Calculated properties

Q: What does r2SCAN + one-dimensional multiphonon theory with HSE06 coupling give for a Li interstitial defect next to Ti substituting for Hf in monoclinic hafnium oxide (total magnetization (μB): 0 for q = +1, 1 for q = 0) (remark: from an extrapolated curve; other routes probably dominate; depends on where the coupling is taken; such values missed their lab check badly, and real capture can be far faster)?
A: The direct multiphonon capture cross-section at 300 K (electron capture at charge +1) is 1.8e-15 cm².